Simulation summary

[GGA-PBEsol] SnBi4S7 (No. 8): electron effective mass m* = 0.24 mₑ
[r²SCAN] BaGe2Te3 (No. 164): electron effective mass m* = 0.33 mₑ
[r²SCAN] ZnAt2 (No. 122): electron effective mass m* = 0.22 mₑ
[GGA-PBEsol] Sn4Hg2S3Te3 (Pm), at 4 GPa (remark: doubtful: the gap is so narrow that the bands may be inverted): electron effective mass m* = 0.15 mₑ